Computed values

AlInSe₃ (P6₃/mmc, hexagonal)
functional: GGA-PBE
bulk modulus K: 59 GPa